First-principles data

When Zn_Mg in Mg2TaPd9 (P4/mmm, tetragonal) (1/8 substitution) is calculated with r²SCAN, the substitutional energy is 0.56 eV.

We ran LDA on Mg substituting for Bi (3-fold site) in pilsenite (Bi4Te3) (R-3m) (1 in 16) (remark: doubtful: it includes the strain energy of another functional's geometry) and found that its substitutional energy is 0.24 eV.

When W_V (5-fold site) in Ti2V3C4 (C2/m, monoclinic) (1/9 substitution) is calculated with HSE, the substitutional energy is 1.14 eV.

When Ge substituting for Te (next to 1 Ti and 2 Zr) in ZrTiTe4 (P2/m) (1 in 16) is calculated with PET-MAD-S 1.6 (machine-learned potential) (remark: doubtful: it includes the strain energy of another functional's geometry), the substitutional energy is 2.42 eV.

We ran r²SCAN on I substituting for Se (next to 2 Cu and 3 Sc) in ScCuSe2 (P2/m) (1 in 16) (remark: doubtful: it includes the strain energy of another functional's geometry) and found that its substitutional energy is 1.44 eV.

When Sc_Cu in infinite-layer CaCuO2 (1/8 substitution) is calculated with r²SCAN, the substitutional energy is -5.07 eV.

When As substituting for Ge (next to 3 Ge and 1 Si) in SiGe (Cmc21) (1 in 18) is calculated with OFR2 (remark: doubtful: it includes the strain energy of another functional's geometry), the substitutional energy is 0.42 eV.

We ran r²SCAN on Zn_Ti (6-fold site) in Ti3C2Si (P63/mmc, hexagonal) (1/24 substitution) and found that its substitutional energy is 5.20 eV.